First-principles data

crystal & system & theory & remark & energy of mixing from Bi2Te2Se and Sb2Te2Se as such sheets [meV/atom] \\
\hline
BiSbTe$_2$Se & 2D slab & DFT-LDA & doubtful: it includes the strain energy of another functional's geometry & 1.172 \\